Calculated properties

Si, (Ni$_{i}$–S$_{Si}$) defect complex, charge state +1, total spin 1/2, approximate point group C1 by HSE06 hybrid DFT → total nickel spin population 0.27 electrons, total sulfur spin population 0.06 electrons, total silicon spin population 0.67 electrons